LDA + Kubo-Greenwood on PBEsol geometries gives a random distribution of molybdenum vacancies in Mo₃Si in Pm3̄n, No. 223 (6.2 per 100 lattice sites, or 8% of the Mo sites, atoms at rest, averaged over directions) (remark: not checked against measurements) a ρ0 of 103 μΩ cm and a specific residual resistivity of the defects ρ0/c of 16 μΩ cm per % of sites.

r2SCAN+rVV10 gives polar orthorhombic (Pca21) HfO2 with Ba on 3.12% of the cation sites and compensating vacancies on 1.56% of the O sites ((111) film at +3% biaxial strain, one quasi-random Hf31BaO63 cell, single domain, axis 1 the long one and 3 along the polarization as counted from fluorite) (remark: not checked against measurements; functionals disagree widely) a piezoelectric stress coefficient e33 of -2.28 C m⁻².

ωB97M-V//ωB97X-D3(BJ) predicts that the gas-phase dissociation SnHMe3⁺ → SnHMe2⁺ + CH3 (remark: not checked against measurements) has an energy change on dissociation at 0 K of 0.75 eV.

harmonic transition-state theory on rev-vdW-DF2 gives the reaction Ru(cymene)* → Ru(cyclo[C(CH(CH3)2)CHCHC(CH2)CHCH])* + H* on Ru(0001) (cymene: p-cymene) (remark: this method missed its lab check on barriers) a log₁₀ of the forward rate constant kf (s⁻¹) at 200 °C of 5.1, a log₁₀ of the forward rate constant kf (s⁻¹) at 300 °C of 6.4, a log₁₀ of the forward rate constant kf (s⁻¹) at 400 °C of 7.4 and a log10(k_rev/s⁻¹) at 300 °C, per site at unit coverages of 1.2.

ωB97M-V with measured sublimation enthalpies predicts that the reaction IrCl(CO)3(g) + 1/4 Si2H6(g) → Ir(s) + 1/2 SiCl2(g) + 3 CO(g) + 3/4 H2(g) (remark: this method missed its lab check) has a ΔHr at 298 K of 0.92 eV.

ωB97M-V//ωB97X-D3(BJ) predicts that dissociative electron capture by gaseous TeHBr to give TeH⁻ and atomic bromine (remark: not checked against measurements) has a reaction threshold energy from thermochemistry at 0 K of -0.04 eV.

DFT (r2SCAN) gives an O atom (bonded to 4 In; 3.28 Å from the defect) at an O vacancy (charge +2; the missing O was bonded to 1 In, 1 Ga and 2 Zn; nearest metals Zn at 2.2 Å, Zn at 2.4 Å, In at 2.4 Å, Ga at 3.0 Å and In at 3.6 Å) in amorphous InGaZnO₄ (remark: not checked against measurements; a learned potential made the glass; includes a lasting rearrangement of the glass; without the cell's charged background, about 0.2 eV higher per unit of positive charge; with the core hole its sign may differ) an initial-state oxygen 1s core-electron binding energy minus its mean value in the film without defects of 0.46 eV and a change in the atom's initial-state O 1s binding energy on introducing the defect of 0.04 eV.

RPBE//r2SCAN+rVV10 predicts that the reaction Ga(tfac)* + Htfac(g) → Ga(tfac)2* + H* (on O) (tfac = trifluoroacetylacetonate) at a top Ga atom (originally bonded to 3 O) on clean β-Ga₂O₃(010) (1.37 nm² cell) (remark: not checked against measurements; crowded by its periodic images; the surface is metastable, as it has a lower form) has an energy of reaction for ligand uptake of -1.53 eV.

r2SCAN-D4//ωB97X-D3(BJ) gives the reaction HfF₄(NH₃)(g) + e⁻ → HfF₃(NH₃)⁺(g) + F⁻(g) + e⁻ (remark: not checked against measurements) a reaction threshold energy from thermochemistry at 0 K of 9.58 eV.

r2SCAN+rVV10 on rescaled rev-vdW-DF2 geometries predicts that Ga in place of one Al atom 2.1 Å below the Al/Ni-terminated NiAl(110) surface (remark: the same calculation in rev-vdW-DF2 missed its lab check on pure metals) has an E_form(Ga_Al) with respect to GaH₃(g) − 3/2 H₂(g) and solid Al of -0.99 eV and an E_seg (vs. equivalent site 4.2 Å deep, negative when this site is preferred) of 0.00 eV.

LAK on r2SCAN geometries gives an O atom (bonded to 3 Ga; 3.63 Å from the defect) at interstitial H (charge -1; as a hydroxyl; nearest metals Ga at 2.4 Å, Ga at 2.5 Å, In at 2.6 Å, Ga at 2.7 Å and In at 2.9 Å) in amorphous InGaZnO_x (In/Ga/Zn molar ratio 1/4/1) (remark: such values missed their lab check; a learned potential made the glass; metals trap two of the electrons, and in HSE06 such forms are almost never as stable as charge +1; includes a lasting rearrangement of the glass) a ¹⁷O C_Q of 4.75 MHz.

DFT (r2SCAN) predicts that an isolated [001] nanowire with a diameter of 0.63 nm, made of TiAl in P4/mmm, No. 123 (indices of the four-atom cell, 8 atoms per repeat, as Al4Ti4, 300 K, current along the wire) (remark: not checked against measurements; magnetic here, unlike the bulk, perhaps spuriously) has a ballistic conductance at -0.2 eV relative to the Fermi level of 2.70 G₀, a ballistic conductance at -0.1 eV relative to the Fermi level of 2.05 G₀, a ballistic conductance at +0.1 eV relative to the Fermi level of 2.97 G₀ and a ballistic conductance at +0.2 eV relative to the Fermi level of 2.82 G₀.

TASK gives V_O plus 2 N replacing 2 neighboring O, near the a-SiO₂/a-InGaZnO₄ heterointerface (0.8 Å into the amorphous InGaZnO4 from interface 1) (remark: one site in one model; a metastable level in HSE06; includes a wider rearrangement of the stack; the same calculation in HSE06 missed its lab check) a +1/0 CTL referenced to the VBM of amorphous InGaZnO₄ of 0.44 eV.

r2SCAN+rVV10 gives the etch step (*Si)2(*SiCl)Si• + CF4(g) → (*Si)2(*SiCl)SiF + CF3(g) (the dangling bond taking F from CF4) on chlorine-passivated Si(100)-2×1 surface with one chlorine atom on each dimer atom (1.18 nm² cell) a ZPE correction to Ea (adsorbed state → TS) of -0.07 eV, a zero-point vibrational energy (ZPVE) contribution to the transition state energy relative to isolated reactants of -0.06 eV, a ZPE correction to the reactant adsorption energy of 0.01 eV and a vibrational zero-point energy of the separated products relative to that of the separated reactants of -0.05 eV.

hybrid DFT (HSE06) predicts that a near-interface O vacancy in a-Al₂O₃/β-Ga₂O₃(2̄01) (2.6 Å into the amorphous Al2O3 from interface 2, at a site bonded to 3 Al) (remark: one site in one model) has a net spin magnetic moment in charge state 0 of 0.00 Bohr magnetons and a R_min(Al-Al) across the vacancy (charge 0) of 2.68 Å.

r2SCAN on r2SCAN+rVV10 geometries predicts that a C atom (bonded to 3 H and Al; one of 2 alike) of intact adsorbed AlMe2Cl on bare Mo(110) (coverage 0.89 per nm²) (remark: at best metastable, as a reacted form is lower) has a ground-state Bader charge of C of -0.72 e, a Bader charge of C with the core hole (hole charge included) of -1.39 e and an extra electrons in the adsorbate's Bader volumes with the core hole relative to the ground state (overestimate of charge transfer) of 0.59.